When Cd9ZnHg2S12 (space group Cm) is calculated with DFT (LDA) (remark: doubtful: it includes the strain energy of another functional's geometry), the Cd3ZnS4–Cd3HgS4 mixing energy (Cm endmembers as reference) is -3.321 meV/atom.